DFT results

| crystal | symmetry | method | result |
|---|---|---|---|
| Ca5FeO6 | C2/m | r2SCAN+U | electron density-of-states effective mass 1.8 mₑ; effective DOS N_c (T = 300 K) 6e+19 cm⁻³; separation between the lowest conduction band and the next one of the same spin 0.32 eV; hole eff. mass 28 mₑ; valence band DOS mass 18 mₑ; valence band effective density of states N_v at 300 K 1.9e+21 cm⁻³ |
| Ag3SCl | P21 | r2SCAN | mean Bader charge on silver atoms 0.44 e; mean Bader charge on sulfur atoms -0.70 e; mean Bader charge on chlorine atoms -0.62 e |
| VMoAl | P3m1 | r2SCAN | rigidity modulus 89.7 GPa; tensile modulus 233 GPa; Poisson's ratio ν 0.30; density 6.59 g cm⁻³; bulk modulus B 192 GPa; elastic anisotropy (universal index) 0.90 |
| Ca8Ga2Sn | C2/m | r2SCAN | theoretical energy gap including spin-orbit interaction 0.00 eV |
| ScTiPt6 | P4/mmm | r2SCAN | reflectance at 450 nm 61 %; reflectance at 550 nm 63 %; reflectance at 633 nm 57 %; reflectance at 650 nm 57 % |
| KIn5S8 | C2/m | HSE06 | theoretical smallest direct gap 2.40 eV; theoretical energy gap including spin-orbit interaction 2.33 eV |
| BaGa2I4 | C2/m | r2SCAN+rVV10 | electron density-of-states effective mass 0.54 mₑ; effective DOS N_c (T = 300 K) 9.9e+18 cm⁻³; energy of the next conduction band above the lowest one 0.47 eV; hole eff. mass 1.6 mₑ; valence band DOS mass 5.5 mₑ; valence band effective density of states N_v at 300 K 3.3e+20 cm⁻³ |
| Ni5Pd12Pt | C2/m | r2SCAN | theoretical energy gap including spin-orbit interaction 0.00 eV |
| double perovskite Sr2YbIrO6 | - | r2SCAN | saturation magnetisation μ_0M_s 0.26 T; spin polarization at the Fermi level -100 % |
| Sn2OF2 | P21/m | HSE06 | theoretical smallest direct gap 3.52 eV; theoretical energy gap including spin-orbit interaction 2.10 eV; theoretical E_g^dir (with SOC) 3.51 eV |
| InMoO4 | P-3m1 | r2SCAN+U shifted to the HSE06 gap | n_⊥c (λ = 589 nm) 2.03; index of refraction for c-polarized light (589 nm) 2.04 |
| GdYN2 | R-3m | HSE06 | theoretical band-gap energy 0.51 eV |
| Sc2TiPd9 | P4/mmm | r2SCAN | mean atomic volume 15.4 Å3/atom |
| huntite-type YSc3(BO3)4 | - | r2SCAN shifted to the HSE06 gap | photon energy at which the direct absorption coefficient reaches 1 μm⁻¹ 6.82 eV; theoretical absorption edge offset above E_g 0.24 eV; photon energy at which the direct absorption coefficient reaches 10 μm⁻¹ 7.16 eV; direct contribution to the absorption coefficient at 589 nm 0.00 per μm; ideal PCE at 0.5 μm absorber thickness (direct transitions only) 0.0 % |
| CoRh2Ir | Cm | r2SCAN | DOS at the Fermi level 0.98 per eV per atom |
| Hf2Ir5Pt | Pbam | r2SCAN | reflectance at 450 nm 47 %; reflectance at 550 nm 47 %; reflectance at 633 nm 49 %; reflectance at 650 nm 50 % |